Calculated properties

Crystal; Space group; Method; C_abs/V of a small sphere in water (400–700 nm) [μm²/μm³]; C_abs/V of a small sphere in water (700–1350 nm) [μm²/μm³]
La7Co2Sn3; Cmmm; r2SCAN meta-GGA; 15; 5.1
MgNiIr4Ga2; P4/mmm; r2SCAN meta-GGA; 13; 4.7
NbV2Mo; P4/mmm; r2SCAN meta-GGA; 10; 4.3
Sc3NbPt12; P4/mmm; r2SCAN meta-GGA; 7.3; 2.9